First-principles data

With r²SCAN+rVV10, we obtain for AlTaWO₇ (No. 14) a crystal density of 7.79 g/cm^3, a signed distance to the hull of all other phases (positive above) of 42 meV/atom and an E_coh of 6.89 eV/atom.

With HSE06, we obtain for MgSc2GaZrN5 (P3m1) a calculated minimum direct band gap of 2.91 eV and a calculated band gap including spin-orbit coupling of 1.93 eV.